First-principles data

1. monoclinic Ga₂O₃, Fe on the Ga site complexed with Be on the Ga site, charge -1, spin 5/2, on the Ga site with 4 O at a mean 1.84 Å and the Ga site with 6 O at a mean 2.00 Å, about C1 symmetry, nucleus: O with 3 Ga at 1.87 to 2.08 Å and 1 Fe at 2.13 Å, 2.13 Å from the atom with the most spin: PBEsol on HSE06 geometries ¹⁷O Fermi contact term -10.0 MHz, ¹⁷O anisotropic HFCC A_aniso (A∥ = A_iso + 2A_aniso) -2.59 MHz, ¹⁷O nuclear quadrupole coupling e²Qq/h -2.92 MHz, N↑ − N↓ in the atom's Voronoi cell 0.083 electrons
2. GaAlAs2 (P-4m2) with Mg on 12.5% of the Ga sites (1.4×10²¹ cm⁻³), ordered alloy, periodic array of neutral dopants, at the undoped r2SCAN lattice, site symmetry -42m: DFT-r2SCAN (remark: not checked against measurements) ⟨d_NN⟩ around Mg 2.551 Å, displacement Δr of Mg relative to the host lattice site 0.00 Å, mean nearest-neighbour distance at the substitution site in the pristine host 2.460 Å
3. diamond-cubic Ge (Fd-3m), Al on Ge's site next to S on Ge's site, at the measured lattice, charge 0, spin 1/2, about C3v symmetry, nucleus: Al with 1 S at 2.41 Å and 3 Ge at 2.46 Å, part of the defect, 3.95 Å from the atom with the most spin: DFT-HSE06 (remark: the cell is far too small for this state; sensitive to the k-mesh; the isotropic part lacks core polarization) isotropic hyperfine parameter a for ²⁷Al 0.68 MHz, ²⁷Al anisotropic hyperfine constant b (A∥ = a + 2b) 1.08 MHz
4. Mo₃Al (Pm3̄n), He interstitial, additional low-energy He_i geometry, neighbors Mo ×3 and Al ×1, nearest perfect-crystal Al site 1.68 Å away: PBEsol on rescaled r2SCAN geometries (remark: not checked against measurements) energy relative to the most stable r2SCAN site (He with 3 Mo and 2 Al neighbors) excluding zero-point energy 0.21 eV
5. amorphous ternary oxide containing indium and gallium in a mole ratio of 1 to 5, Ga atom (bonded to 4 O at 1.84 to 1.91 Å) (the higher in coupling of 2 such), pristine, quenched model 8: LAK on r2SCAN geometries (remark: such values missed their lab check; a learned potential made the glass) nuclear quadrupole coupling constant C_Q of ⁷¹Ga 17.4 MHz
6. MgO (Fm-3m), B on Mg's site next to Ti on Mg's site, charge 0, spin 3/2, about C1 symmetry, nucleus: O with 5 Mg at 1.96 to 2.05 Å, 4.81 Å from the atom with the most spin: PBEsol on HSE06 geometries (remark: a state with opposed spins is lower; the ground state is unsure) ¹⁷O Fermi contact term -16.3 MHz, ¹⁷O anisotropic HFCC A_aniso (A∥ = A_iso + 2A_aniso) -1.47 MHz, ¹⁷O nuclear quadrupole coupling e²Qq/h 1.27 MHz, N↑ − N↓ in the atom's Voronoi cell 0.041 electrons
7. reaction Si₂H₆* → 2 SiH₃* on Si-terminated TaSi₂(101̄2) precovered with 7.9 CH₃O per nm², supercell area of 1.53 nm²: harmonic transition-state theory on optB88-vdW//rev-vdW-DF2 (remark: the same calculation in rev-vdW-DF2 missed its lab check on clean surfaces' barriers; the surface itself rearranges; the layer rearranges into a lower form than its reference; an adsorbed state may be short-lived; it may split as it lands; the layer has a lower arrangement that the search missed; counts from the reactant's rearranged layer; the top may be too high, as its layer is in a higher form than the reactant's; the search may have missed a lower arrangement of the layer; may include a further rebuilding of the surface) base-10 logarithm of the forward reaction rate constant in s⁻¹ at 200 °C -13.2, base-10 logarithm of the forward reaction rate constant in s⁻¹ at 300 °C -9.2, base-10 logarithm of the forward reaction rate constant in s⁻¹ at 400 °C -6.4
8. SiO₂(101) (α-cristobalite, 4.9 NH₂ nm⁻²), surface N atom (bonded to 2 H and Si, and to Al of the adsorbate; donating an H bond to N; 0.3 Å below the adsorbate-free surface's top heavy atom) beside the adsorbed product of the step N-H* + AlMe2(OiPr) → N-AlMe(OiPr)* + CH4, adsorbed at a surface density of 0.61 × 10¹⁴ per cm²: PBEsol ΔSCF on r2SCAN+rVV10 geometries (remark: its lab check passed, but had no case like this; one of several forms of this termination; the surface is metastable, as it has a lower form; the product may have lower forms) N 1s core ionization energy (relative to the vacuum level of the surface with no adsorbate, calibrated using one experimental peak) 404.33 eV
9. silicon vacancy close to the Si(001)/HfSiO₄ interface, 1.8 Å inside the Si at interface 1, the upper (001) face against HfSiO₄, a site bonded to 4 Si, Fermi level at Si VBM, with Si as reservoir: DFT-HSE06 (remark: one site in one model; the defect moves or rebonds away from this site; includes a wider rearrangement of the stack; not checked against measurements) formation energy of the 0 charge state 2.94 eV
10. amorphous ternary oxide containing gallium and zinc in a mole ratio of 1 to 1, Zn atom (bonded to 3 O; to 4 O without the defect; 3.84 Å from the defect) at an O vacancy holding two H (charge 0; as two H on metals; the missing O was bonded to 2 Ga and 1 Zn; nearest metals Ga at 1.7 Å, Ga at 2.9 Å, Ga at 3.1 Å, Zn at 3.6 Å and Ga at 3.7 Å): DFT-r2SCAN (remark: not checked against measurements; a learned potential made the glass; includes a lasting rearrangement of the glass; with the core hole its sign may differ) initial-state ΔBE(Zn 1s) vs. the Zn mean in the defect-free film 0.38 eV, Zn 1s binding energy shift without final-state effects, relative to the same atom in the absence of the defect 0.89 eV
11. zinc-blende GaP, H interstitial complexed with N on the P site, charge 0, spin 1/2, about C3v symmetry, nucleus: Ga with 4 P at 2.35 to 2.36 Å, 3.7 Å from the atom with the most spin, mean of 3 alike: DFT-HSE06 N↑ − N↓ in the atom's Voronoi cell 0.024 electrons, s-projected spin magnetization within the atom's PAW sphere 0.007 electrons, net p-electron spin within the atom's projector augmented-wave sphere 0.009 electrons, d-orbital spin population in the atom's PAW sphere 0.005 electrons
12. Rh (Fm3̄m), H-O interstitial pair, supercell size: 108 sites: DFT-r2SCAN (remark: not checked against measurements) binding energy E_b in the most energetically favorable arrangement identified (positive values indicate attraction) 0.008 eV
13. amorphous Ga-Zn oxide (Ga:Zn = 1:2), O atom (bonded to 2 Ga and 1 Zn at 1.82 to 1.91 Å), defect-free, quenched sample 7: r2SCAN with semicore states (remark: such values missed their lab check; a learned potential made the glass) ¹⁷O quadrupole coupling C_Q (eQV_zz/h) 5.29 MHz
14. transition state for the gas-phase protolysis reaction Al(C₂H₅)Cl₂ + HCl → AlCl₃ + C₂H₆, on the singlet potential energy surface: ωB97X-D3(BJ) H-C distance (forming bond) 1.65 Å, Mayer bond order of the forming H-C bond 0.18
15. alpha-Al₂O₃, Zr on the Al site complexed with Mg on the Al site, charge +1, spin 1/2, about C1 symmetry, nucleus: O with 3 Al at 1.86 to 1.95 Å and 1 Mg at 2.10 Å, 2.71 Å from the atom with the most spin: DD-PBE0 on HSE06 geometries ¹⁷O Fermi contact term -3.21 MHz, ¹⁷O anisotropic HFCC A_aniso (A∥ = A_iso + 2A_aniso) -3.64 MHz, ¹⁷O nuclear quadrupole coupling e²Qq/h 2.92 MHz, N↑ − N↓ in the atom's Voronoi cell 0.018 electrons
16. monoclinic ZrO2 (P21/c), interstitial C, net spin 1 μB at charge -1 and 0 μB at charge -2, in a metastable form at charge -1: HISS (remark: one charge is never the lowest (negative U); the host also self-traps holes; such values missed their lab check) 0 K emission peak width (FWHM) for capture of a VBM hole by the -2 charge state 0.57 eV
17. BN (F4̄3m), substitutional Ga on the B site at a perfect screw dislocation, b = 1/2⟨110⟩, line direction ⟨110⟩, lowest-energy core structure found, one defect per 10.2 Å of line: HSE06 on r2SCAN geometries (remark: the same calculation in r2SCAN missed its lab check in Si) segregation energy to the dislocation with E_F at VBM + 1.71 eV, sign chosen so that positive means attraction 1.08 eV, segregation energy to the dislocation with E_F at VBM + 4.51 eV, sign chosen so that positive means attraction 1.34 eV
18. hydroxylated rutile SnO2(110), with 4.7 terminal OH and 4.7 bridging OH per nm², ordered monolayer of the aminosilane C16H37NSi (O-H* + R-SiMe2(NMe2) → O-SiMe2R* + HNMe2, R = dodecyl), 3.11 molecules per nm², 2 per cell: rev-vdW-DF2 (remark: sensitive to the slab's thickness) number of tail bonds in the gauche conformation 1 per cell, average number of bonds formed with the substrate 1 per molecule, mean d(Si_mol–O_surf) 1.71 Å
19. amorphous multicomponent oxide with In, Ga and Zn cations in a mole ratio of 2:1:2, Ga atom (with a share of the trapped electrons; neighbours O at 1.85, 1.85 and 1.91 Å; nearest metal Zn at 2.72 Å; 1.6 Å from the defect) at an O vacancy (charge 0; the missing O was bonded to 1 In, 1 Ga and 1 Zn; nearest metals Ga at 1.6 Å, In at 1.6 Å, Zn at 2.0 Å, In at 3.3 Å and Zn at 3.4 Å): DFT-r2SCAN (remark: such values missed their lab check; a learned potential made the glass) nuclear quadrupole coupling constant C_Q of ⁷¹Ga 10.3 MHz, asymmetry η_Q of the quadrupole coupling tensor 0.60
20. elementary step WCl₅* → WCl₄* + Cl* on the Si termination of tetragonal WSi₂(112) at 18.5 nm⁻² W precoverage, supercell area of 1.24 nm²: rev-vdW-DF2 (remark: this method missed its lab check on clean surfaces' barriers; an adsorbed state may be short-lived; it may split as it lands; the layer is metastable; the saddle is mainly another motion than the bond's breaking; further bonds break past the saddle) activation energy (E_a) relative to the adsorbed reactant state 0.12 eV
21. gaseous Sb(OMe)3, name: trimethoxoantimony: binary-encounter-Bethe (BEB) theory on G0W0 levels//ωB97X-D3(BJ) (remark: this method missed its lab check) maximum total electron-impact ionization cross section 18.7 Å²
22. amorphous multicomponent oxide with In, Ga and Zn cations in a mole ratio of 2:1:3, Zn atom (bonded to 4 O at 1.90 to 2.02 Å) (the lower in coupling of 2 such), pristine, quenched model 3: r2SCAN with semicore states (remark: such values missed their lab check; a learned potential made the glass) ⁶⁷Zn quadrupole coupling constant (C_Q) -21.4 MHz
23. C interstitial near the nitrided SiO₂/4H-SiC interface on the polar faces, 5.9 Å into the 4H-SiC from interface 1, the Si face, (0001), of 4H-SiC against nitrided SiO2, bonded to 1 C + 2 Si at charge +2, bonded to 1 C + 3 Si at charge -2: DFT-HSE06 (remark: one site in one model; its rebonding leaves an atom further out short of a bond; this method missed its lab check) isotropic C1̄3 hyperfine coupling of the atom with the most spin at charge state -1 32.1 MHz
24. amorphous ternary oxide containing gallium and zinc in a mole ratio of 5 to 1, O atom (bonded to 3 Ga; 3.12 Å from the defect) at interstitial H (charge +1; as a hydroxyl; nearest metals Ga at 2.3 Å, Ga at 2.4 Å, Ga at 2.7 Å, Ga at 2.9 Å and Ga at 3.0 Å): DFT-r2SCAN (remark: not checked against measurements; a learned potential made the glass; without the cell's charged background, about 0.2 eV higher per unit of positive charge; with the core hole its sign may differ) initial-state ΔBE(O 1s) vs. the O mean in the defect-free film -0.14 eV, O 1s binding energy shift without final-state effects, relative to the same atom in the absence of the defect -0.15 eV
25. amorphous ternary oxide containing gallium and zinc in a mole ratio of 2 to 1, O atom (bonded to 2 Ga and 1 Zn; 2.88 Å from the defect) at interstitial H (charge -1; as H on metal; nearest metals Zn at 1.7 Å, Zn at 1.7 Å, Ga at 2.5 Å, Ga at 3.1 Å and Ga at 3.3 Å): LAK on r2SCAN geometries (remark: such values missed their lab check; a learned potential made the glass; usually not the lowest form at this charge; includes a lasting rearrangement of the glass; the sign means little, as η is near 1) ¹⁷O quadrupole coupling C_Q (eQV_zz/h) 6.08 MHz
26. In on Al's site near the interface of Al2O3 on As-terminated In0.5Ga0.5As(001), 0.4 Å deep in a-Al₂O₃ from interface 1 (top As-terminated (001) surface of In₀.₅Ga₀.₅As), 4-fold O-coordinated site: DFT-r2SCAN (remark: one site in one model; one charge is only metastable; the glass itself may hold the carrier; includes a wider rearrangement of the stack; not converged with the cell's size; the same calculation in HSE06 missed its lab check) trap energy E_T − E_V for the 0/-1 transition, with respect to the In₀.₅Ga₀.₅As valence band 0.41 eV, trap energy E_T − E_V for the -1/-2 transition, with respect to the In₀.₅Ga₀.₅As valence band -0.03 eV
27. HfH₃(CH₃O) + SiH₄ → HfH₄ + SiH₃OCH₃ TS (ligand exchange, gas phase), on the singlet potential energy surface: ωB97X-D3(BJ) Si-O distance (forming bond) 1.86 Å, Mayer bond order of the forming Si-O bond 0.55
28. hexagonal GaN, Mn on the Ga site complexed with Ca on the Ga site, net spin moment: 4 μB for charge -1, 5 μB for charge -2: DD-r2SCAN (remark: the pair isn't bound at some charges; such values missed their lab check) 0 K emission peak width (FWHM) for capture of a VBM hole by the -2 charge state 0.44 eV
29. β-Si3N4(0001) with 6.0 NH2 and 6.0 NH per nm², band of the scissor of NH2 bonded to Hf (one mode per cell) at the reacting site before the step N-Hf(NH2)(NEtMe)2* + NH3 → N-Hf(NH2)2(NEtMe)* + HNEtMe (earlier: Hf(NEtMe)4 binds at N-H and loses NEtMe as HNEtMe, then NH3 replaces the grafted group's NEtMe with NH2, releasing HNEtMe), 1.5 nm² cell: r2SCAN+rVV10 (remark: such values missed their lab check in r2SCAN+rVV10) harmonic frequency 1549 1/cm, harmonic freq. (deuterated, H → D) 1149 1/cm
30. reaction Ru(cod)(CO)3* → Ru(cyclo[CCH2CH2CHCHCH2CH2CH])(CO)3* + H* on Ru(0001) precovered with 1.3 cod per nm², 1.59 nm² cell, cod: 1,5-cyclooctadiene: RPBE//rev-vdW-DF2 (remark: an adsorbed state may be short-lived; only an estimate, as no saddle converged) activation energy (E_a) relative to the adsorbed reactant state 0.87 eV
31. vapor-phase ligand metathesis of SnCl₂ with Al(C₂H₅)₃ giving Sn(C₂H₅)Cl and Al(C₂H₅)₂Cl: transition-state theory with Eckart tunneling on PBE0-D3(BJ)//ωB97X-D3(BJ) (remark: not checked against measurements; in ωB97M-V at 300 °C it's limited by collisions, so only an upper bound; overstated, as the saddle lies below the reactants) log10 k_HPL at 100 °C (k in cm³/molecule/s) -9.6, log10 k_HPL at 200 °C (k in cm³/molecule/s) -9.6, log10 k_HPL at 300 °C (k in cm³/molecule/s) -9.9, log10 k_HPL at 400 °C (k in cm³/molecule/s) -10.6
32. clean Si(001)-2×1, with its top two layers of Ge, band of the As-H stretch of AsH2 bonded to Ge (2 modes per cell) at the reacting site after the step AsH3(g) → AsH2* + H* (at the two atoms of one dimer (bare Ge and bare Ge)), 2.4 nm² surface cell: r2SCAN+rVV10 (remark: the product may have lower forms) intensity-weighted band centre (harmonic) 2141 1/cm, anharmonic wavenumber ν̃_anh (Morse approximation) 2060 1/cm, harmonic freq. (deuterated, H → D) 1525 1/cm